Computed values

At the LAK level, Fe substituting for Mo in WMoS2Se2 in P-6m2 (1 in 4) (remark: doubtful: it includes the strain energy of another functional's geometry) shows a substitution energy of 3.44 eV.
According to PET-MAD-S 1.6 (machine-learned potential), $\mathrm{S_{P}}$ (next to 4 Nb and 2 Ta) in orthorhombic TaNbP$_{2}$ in #44 (1 in 18) has a substitution energy of 0.03 eV.
At the RPBE+D3 level, C substituting for P in Al3PAs2 in Imm2 (1 in 5) (remark: doubtful: it includes the strain energy of another functional's geometry) shows a substitution energy of 2.24 eV.
According to optB88-vdW, $\mathrm{P_{Ge}}$ (next to 3 Ge and 1 Si) in orthorhombic SiGe in #44 (under -1% of biaxial strain in the (001) plane ({10-10} on the underlying hexagonal axes), 1 in 16) (remark: doubtful: it includes the strain energy of another functional's geometry) has a substitution energy of 0.17 eV.
At the DFT-PBE level, $\mathrm{Ta_{Zr}}$ (site 2 of 2) in orthorhombic HfZrH$_{4}$ in #74 (1 in 4) (remark: doubtful: it includes the strain energy of another functional's geometry) shows a substitution energy of 1.64 eV.
At the DFT (LDA) level, P substituting for Ge in diamond-cubic Ge in Fd-3m (1 in 54) (remark: doubtful) shows a substitution energy of 0.22 eV.
At the PBE+D3 level, $\mathrm{Na_{Cu}}$ in trigonal Cu$_{2}$AlGaO$_{4}$ in #164 (1 in 8) (remark: doubtful: it includes the strain energy of another functional's geometry) shows a substitution energy of -1.42 eV.
At the DFT (LDA) level, Al substituting for Zn in MnZnS2 in Cm (1 in 8) (remark: doubtful: it includes the strain energy of another functional's geometry) shows a substitution energy of -0.29 eV.